{"formula": "ZrO2 (zirconium(IV) oxide)", "sg": "P42/nmc", "case": "(100) face, 5.4 Å film", "xc": "HSE06 hybrid DFT", "computed band gap [eV]": 4.1, "lab value": "bulk ZrO2 (tetragonal, P42/nmc): band gap = 5.8 eV"}
{"formula": "Sc2AlInO6", "sg": "R3", "xc": "LAK", "computed band gap [eV]": 4.3}